Calculated properties

At the r2SCAN level, In2O3 (Ia-3) doped with tin to 4.8×10²⁰ cm⁻³ (1.56% of the indium sites) (periodic array of neutral dopants, site beside 6 O, at the undoped r2SCAN lattice, site symmetry -3) (remark: the same calculation in HSE06 missed its lab check; another form is close in energy, and other methods may prefer it) shows a spin-orbit correction to the optical effective mass m*_opt in a rigid-band model of the pristine host at equal electron density of 0.0 %.

According to LDA on r2SCAN geometries, the single Shockley stacking fault (1SSF) (4,2) on the (0001) plane of SiC [P63mc] (6H polytype, Zhdanov numbers counted towards the Si face, under 3% compressive strain along the plane's normal, counting the work against that constant stress) has a potential energy offset for electrons across the fault, cation-face side minus anion-face side of 0.001 eV.

At the harmonic transition-state theory on rev-vdW-DF2 level, splitting of SiH3SiH2SiH2* into SiH2SiH2* + SiH3* on the mixed cobalt/silicon-terminated CoSi(100) surface (remark: this method missed its lab check on barriers) shows a common logarithm of the rate constant of the back reaction in s⁻¹ per site, at 300 °C and unit coverages of 9.7.

According to RPBE + defect scattering theory, off-center substitutional C at the Al site in AlRu [Pm-3m] (remark: not checked against measurements) has a residual resistivity per atomic percent in the dilute limit of 5.24 μΩ cm per at.%.